Computed values

Q: What does transition-state theory on RPBE//r²SCAN+rVV10 give for the reaction Ga-O-H* + SiMe3(NMe2) → Ga-O-SiMe3* + HNMe2 (next cycle's ligand exchange; following O-H* + GaMe3 → O-GaMe2* + CH4 and then O-GaMe2* + H2O → O-GaMe(OH)* + CH4 and then O-GaMe(OH)* + H2O → O-Ga(OH)2* + CH4; the grafted Ga is bonded to one O and one OH of the surface) on (101)-oriented alpha-cristobalite SiO$_2$ with a silanol number of 4.9 OH/nm2 (all single silanols) (1.63 nm² surface cell) (remark: r2SCAN+rVV10 missed its lab check on barriers; a higher saddle may lie on the way; the barrier may be largely the molecule's release from another site; the starting surface has a lower form)?
A: The log10(k/s⁻¹) from the adsorbed state at 100 °C is -5.1, the log10(k/s⁻¹) from the adsorbed state at 200 °C is -1.5, the log10(k/s⁻¹) from the adsorbed state at 300 °C is 0.8 and the log10(k/s⁻¹) from the adsorbed state at 400 °C is 2.4.

Q: What does rev-vdW-DF2//r²SCAN+rVV10 give for the reaction Si3H8(g) → Si3H7* + H* (dissociative adsorption) at neighbouring atoms of two dimers in one row (bare Ge and bare Ge) on clean Ge(001)-2×1 (2.56 nm² cell) (remark: r2SCAN+rVV10 missed its lab check on barriers)?
A: The E$_a$ (relative to the adsorbed state) is 0.47 eV, the ΔE‡ measured from the infinitely separated reactants is -0.12 eV, the reverse activation energy is 1.26 eV and the overall energy barrier (largest rise from any state to a later one) is 0.47 eV.

Task: estimate the rev-vdW-DF2 result for CH$_3$-precovered (5.4 nm⁻²), Si-terminated CoSi$_2$(111) with adsorbed CoCl$_2$ (1.12 nm² surface supercell) (remark: this method missed its lab check on clean surfaces; the surface itself rearranges; the layer rearranges into a lower form than its reference).
Answer: binding energy to the surface (negative if bound) -3.99 eV and weakening of adsorption relative to the clean surface (positive if weaker) -0.43 eV

Q: What does r²SCAN+rVV10 give for the nonpolar orthorhombic Pbcn polymorph of HfO$_2$ at cation fractions of 6.25% Ca and 12.5% Ta (relaxed lattice parameters and positions (zero stress), one Hf$_{26}$Ta$_4$Ca$_2$O$_{64}$ SQS, no configurational averaging)?
A: The average Bader charge of Ta is 3.05 e, the average Bader charge of Hf is 2.73 e, the average Bader charge of Ca is 1.60 e and the average Bader charge of O is -1.35 e.

Task: estimate the BEEF-vdW on rev-vdW-DF2 geometries result for an ordered monolayer of the amine C8H19N (R-NH2 → RNH2*, R = octyl) on clean rutile GeO$_2$(110) (remark: not checked against measurements; sensitive to the slab's thickness; a small difference, which magnifies errors).
Answer: differential reaction energy per molecule from 2.80 to 3.74 molecules/nm² (negative = favorable) -0.7 eV

Q: What does r²SCAN on HSE06 geometries give for the H-F pair (H$_\text{i}$–F$_\text{O}$) in ferroelectric orthorhombic HfO$_2$ (charge -1, spin 1/2, on the O site with 3 Hf at a mean 2.10 Å, about C1 symmetry, nucleus: O with 4 Hf at 2.10 to 2.24 Å, 3.93 Å from the atom with the most spin) (remark: this charge is never the stable one; the electron may be partly the host's own)?
A: The eQV_zz/h at the ¹⁷O nucleus is -1.49 MHz and the integrated spin magnetization in the atom's Voronoi volume is 0.059 electrons.

Task: estimate the r²SCAN ΔSCF result for the metal atom (of those within 4 Å) whose 1s level changes most at an O vacancy (charge +2) in a-Ga-Zn-O (cation ratio Ga:Zn = 1:2) (remark: not checked against measurements; a learned potential made the glass; most sites include a lasting rearrangement of the glass).
Answer: site-to-site variation (1σ) in the Zn 2p core-level shift across the 25 sites where the atom in question is Zn 0.46 eV

Task: estimate the r²SCAN on HSE06 geometries result for substitutional Zn on the Hf site (Zn$_\text{Hf}$) in zircon-type HfSiO$_4$ (charge -1, spin 1/2, about Cs symmetry, nucleus: O with 1 Si at 1.62 Å, 1 Hf at 2.16 Å and 1 Zn at 2.16 Å, 2.59 Å from the atom with the most spin) (remark: this charge is never the stable one; in a test radical the isotropic part was over 25% off the all-electron value).
Answer: isotropic part of the ¹⁷O hyperfine tensor -7.41 MHz and anisotropic part b of the ¹⁷O hyperfine interaction (A∥ = a$_{iso}$ + 2b) -3.81 MHz

Q: What does PBEsol on HSE06 geometries give for Mo on Ga's site in β-Ga2O3 in C2/m (charge +1, spin 1, on the Ga site with 6 O at a mean 2.00 Å, about C1 symmetry, nucleus: Ga with 6 O at 1.92 to 2.12 Å, 3.12 Å from the atom with the most spin)?
A: The e²qQ/h for ⁶⁹Ga is 9.50 MHz and the integrated spin magnetization in the atom's Voronoi volume is 0.013 electrons.

Task: estimate the r²SCAN on r²SCAN+rVV10 geometries result for one NH3 molecule in hydrogenated amorphous SiCN with 21 atomic percent hydrogen (simulated as Si$_{46}$N$_{32}$C$_{26}$H$_{28}$) (at one cell's bottleneck, in a ring of 10 Si, 6 C and 4 N atoms, centred 1.79 Å from the nearest atom of the undisturbed glass, closest contact H to N 1.85 Å) (remark: not checked against measurements; the glass is a bond-switching model; for the intact gas, which may also react with the glass).
Answer: permeation barrier (highest point on the lowest-barrier path through the glass, relative to the free gas) 0.67 eV

Task: estimate the HSE06 result for the Ta-Ca pair (Ta$_\text{Zr}$–Ca$_\text{Zr}$) in m-ZrO$_2$ (lowest-energy configuration for each charge state) (remark: not checked against measurements).
Answer: minimum principal component of the elastic dipole tensor, charge state -1, Fermi level at the valence band maximum (positive for expansion) 1.8 eV, intermediate principal value of the force dipole tensor (elastic dipole, positive for dilation of the crystal) in the -1 charge state, E$_F$ at the valence band top 3.2 eV and maximum eigenvalue of the elastic dipole tensor P$_{ij}$ for q = -1 and E$_F$ = E$_{VBM}$ (positive = expansive) 8.6 eV

Q: What does PBEsol (partly with r²SCAN force constants) + T-matrix and Boltzmann transport give for substitutional Ba on the In site (Ba$_\text{In}$) in cubic In$_2$O$_3$ (In site with S$_6$ symmetry, charge state -1, free-carrier scattering neglected, defect concentration 1 × 10²⁰ cm⁻³) (remark: the same calculation in r2SCAN missed its lab check on dopants that give free carriers; the defect's scattering is probably a little low; rough, as an atom is too loosely held to be harmonic)?
A: The κ$_L$ (300 K, defect IFC perturbation only) is 9.76 W/(m·K).

Task: estimate the PBE0-D3(BJ) on r²SCAN+rVV10 geometries result for the reaction Ge-Se + HF → Ge-F + H-Se of one molecule with one Ge-Se bond in a-GeSe$_2$ (at the bond with the most stable TS found) (remark: barely checked against measurements; a learned potential made the glass; probably about 0.2 eV too low, to judge by coupled cluster on molecules).
Answer: transition-state energy above the molecule's lowest state beside the bond 0.50 eV

Task: estimate the r2SCAN result for a metal with a share of the trapped electrons at an O vacancy holding one H (charge -1; with two electrons trapped on metals) in a-Ga-Zn-O (cation ratio Ga:Zn = 5:1) (remark: such values missed their lab check; a learned potential made the glass; some sites include a lasting rearrangement of the glass).
Answer: average magnitude of C_Q(⁷¹Ga) over 52 such Ga sites 24.0 MHz, magnitude of the weakest ⁷¹Ga NMR quadrupolar coupling C_Q among 52 such Ga sites 12.5 MHz, magnitude of the strongest ⁷¹Ga NMR quadrupolar coupling C_Q among 52 such Ga sites 39.1 MHz, 1σ spread of the ⁷¹Ga NQCC (C_Q, absolute value) across 52 Ga-occupied sites 6.0 MHz, mean magnitude of the ⁷¹Ga quadrupole coupling constant C_Q over the 38 sites bonded to 3 O 24.5 MHz and average absolute ⁷¹Ga C_Q of the 7 Ga sites with 3 O bonds and 1 H bonds 25.2 MHz

Task: estimate the r²SCAN with half a core hole result for an O atom (neighbours In at 2.12 Å (which has 5 O), In at 2.19 Å (6 O), In at 2.20 Å (6 O), In at 2.24 Å (6 O)) in a-In–Ga–Zn–O with cation ratio In:Ga:Zn = 2:1:1 (quenched structure 8, no defects, broadening of 1 eV, energy axis shifted so the ZnO peak matches experiment) (remark: such values missed their lab check; a learned potential made the glass).
Answer: O K-edge absorption threshold (taken at a cross-section of 0.25 Mb) 531.89 eV, O K-edge XAS intensity-weighted average energy (IWAE, 528–548 eV) 538.24 eV, location of the 1st of 3 maxima in the O K-edge absorption cross-section 533.6 eV, position of the 2nd of 3 oxygen K-edge absorption peaks 537.5 eV and O K-edge absorption peak energy (3rd of 3 peaks) 541.7 eV

Q: What does PBEsol on HSE06 geometries give for the Mn-In pair (Mn$_\text{Ga}$–In$_\text{Ga}$) in alpha-GaN (charge 0, spin 2, about Cs symmetry, nucleus: Mn with 4 N at 1.92 to 2.03 Å, part of the defect and with the most spin) (remark: transition-metal guests' couplings missed their lab check; the orbital term is left out, and may be large)?
A: The isotropic part of the manganese-55 hyperfine interaction is -83.5 MHz and the axial hyperfine constant b(⁵⁵Mn) (A∥ = A$_{iso}$ + 2b) is 18.5 MHz.

Task: estimate the r²SCAN with a full core hole result for an O atom (neighbours Ga at 1.84 Å (which has 4 O), Ga at 1.96 Å (5 O), Zn at 2.02 Å (4 O); 1.92 Å from the defect) at an O vacancy (charge +2; the missing O was bonded to 2 Ga and 1 Zn; nearest metals Ga at 1.9 Å, Ga at 2.0 Å, Zn at 2.2 Å, Zn at 3.1 Å and Ga at 3.2 Å) in a-Ga-Zn-O (cation ratio Ga:Zn = 1:1) (remark: such values missed their lab check; a learned potential made the glass).
Answer: change in oxygen K-edge X-ray absorption onset energy from that of the same atom without the defect 0.34 eV and E$_{centroid}$(with defect) − E$_{centroid}$(without defect) for the same atom's O K-edge absorption -0.18 eV

Task: estimate the r2SCAN result for NbC in Fm-3m (in shear on (110) along [1-10], other stresses relaxed) (remark: past the first instability in r2SCAN).
Answer: minimum acoustic wave modulus ρv_min² (10.5% shear strain) 131.9 GPa and minimum acoustic wave modulus ρv_min² (17.5% shear strain) 53.4 GPa

Task: estimate the r²SCAN-D4//ωB97X-D3(BJ) result for the gas-phase dissociative ionization e⁻ + Sn(Me-amd)2 → Sn(Me-amd) + Me-amd⁺ (rearranged) + 2 e⁻ (Me-amd: N,N'-dimethylacetamidinato) (remark: not checked against measurements).
Answer: thermodynamic threshold (T = 0 K) 11.17 eV

Task: estimate the rev-vdW-DF2 result for the reaction Al(Me-amd)(CH3)* → Al(Me-amd)* + CH3* on Al/Cu-terminated θ-CuAl2(101) (Me-amd: N,N'-dimethylacetamidinate) (remark: this method puts whole depositions too far uphill).
Answer: reaction energy relative to isolated adsorbed species, without coadsorbate interactions 0.19 eV

Q: What does PBEsol give for cleavage along a (0001) plane doped with Au at Co sites in Co in P6$_3$/mmc (Au areal density 4.78 nm⁻², i.e. 1 per 4 in-plane primitive cells, uncharged cell, interlayer spacing 1.98 Å at the cut)?
A: The cohesive stress at a rigid separation of 2.2 Å is 4.68 GPa.

Task: estimate the transition-state theory on r²SCAN+rVV10 result for the reaction Ge-Se + H2 → Ge-H + H-Se of one molecule with one Ge-Se bond in a-GeSe (one typical bond, r = 2.52 Å, θ(Ge–Se–Ge) = 109°, nearest neighbors of attacked Ge: 3 Se, of leaving Se: 2 Ge) (remark: not checked against measurements; a learned potential made the glass; may be several orders of magnitude too high; the attacked bond doesn't fully break; includes a lasting rearrangement of the glass; no tunnelling or back reaction).
Answer: log₁₀ of the pseudo-first-order rate constant per bond in s⁻¹, in equilibrium with gas at 1 bar and 25 °C -20.7

Task: estimate the LAK on r²SCAN geometries result for a Zn atom (bonded to 4 O; 2.87 Å from the defect) at interstitial H (charge -1; as H on metal; nearest metals Zn at 1.8 Å, In at 1.9 Å, Ga at 2.9 Å, Zn at 2.9 Å and In at 3.1 Å) in amorphous In-Ga-Zn oxide (In:Ga:Zn = 1:4:1) (remark: such values missed their lab check; a learned potential made the glass; usually not the lowest form at this charge).
Answer: C_Q(⁶⁷Zn) 15.8 MHz

Task: estimate the HSE06 ΔSCF on r²SCAN+rVV10 geometries result for a C atom (in C2H6N; bonded to 3 H and N; one of 2 alike) of the adsorbed product of the step Sn(NMe2)4 → Sn(NMe2)3* + NMe2* on unfunctionalized (10$\bar{1}$0) face of ZnO in the wurtzite structure (coverage 0.75 × 10¹⁴ cm⁻²) (remark: not checked against measurements; the product may have lower forms).
Answer: ΔE$_B$(C 1s) vs. gas-phase Sn[N(CH3)2]4 (C bonded to 3 H and N) -0.86 eV

Q: What does r2SCAN give for N on O's site next to N on O's site in cubic Y2O3 in Ia-3 (charge +1, C2 symmetry, local vibrational mode: the only one, mainly a stretch of N-N) (remark: its lab check passed, but had no case like this)?
A: The Δω$_{harm}$ (¹⁴N → ¹⁵N at both defect N sites) is -35.8 cm^-1.

Task: estimate the HSE06 result for Ga-for-Si substitution near the interface of a-SiO$_2$ capping a-InGaZnO$_4$ (model 2) (a-SiO$_2$ side, 2.8 Å from interface 1, site with 4 O nearest neighbors) (remark: one site in one model; involves a charge at which the stack's own anions bond to each other; this method missed its lab check).
Answer: effective U for charge state 0 -0.13 eV

Task: estimate the r2SCAN result for a Zn atom (bonded to 4 O at 1.89 to 1.99 Å) in a-Ga-Zn-O (cation ratio Ga:Zn = 2:1) (undefected host, quenched structure no. 6) (remark: such values missed their lab check; a learned potential made the glass).
Answer: C_Q(⁶⁷Zn) 17.3 MHz and quadrupole asymmetry parameter η 0.55

Q: What does ωB97M-V//ωB97X-D3(BJ) give for the gas-phase dissociation SbH2(NEt2) → SbH(NEt2) + H (remark: not checked against measurements)?
A: The bond cleavage energy at 0 K is 2.62 eV.

Task: estimate the rev-vdW-DF2 result for the SiH$_2$CH$_3$ adsorbate on the silicon-terminated (10$\bar{1}$2) face of NbSi$_2$ already covered by 13.7 additional silicon atoms per square nanometer (1.53 nm² surface supercell) (remark: the layer has a lower arrangement that the search missed).
Answer: nearest-neighbor distance from adsorbate Si to surface Si 2.36 Å, intra-adsorbate C–H bond length 1.10 Å, intra-adsorbate C–Si bond length 1.88 Å and intra-adsorbate Si–H bond length 1.50 Å

Q: What does TASK give for interstitial O near the interface of SiO$_2$ on Si$_{0.75}$Ge$_{0.25}$(001) strained to Si (2.5 Å into the Si0.75Ge0.25 from interface 1, bonded to 2 Si at charge 0) (remark: one site in one model; shallow levels aren't counted)?
A: The equilibrium defect charge state across the full band gap of Si$_{0.75}$Ge$_{0.25}$ is 0.00 e.

Q: What does r²SCAN+rVV10 give for zinc blende GaN with Mg on 12.5% of the cation sites and W on 4.17% of the cation sites (stress-free, one quasi-random Ga40Mg6W2N48 cell)?
A: The unit-cell volume per cation site is 23.25 Å3.

Task: estimate the rev-vdW-DF2 result for the clean MgO(100) surface with an adsorbed Sb_2 cluster (most stable structure located, not reacted with the substrate) (remark: the same calculation in r2SCAN+rVV10 missed its lab check; the flat form isn't level).
Answer: cluster binding energy per atom vs. separated adatoms on the surface (positive = bound) 1.23 eV, detachment energy of one atom to an isolated adatom 2.46 eV and E$_b$/n relative to isolated gas-phase atoms (positive = bound) 1.93 eV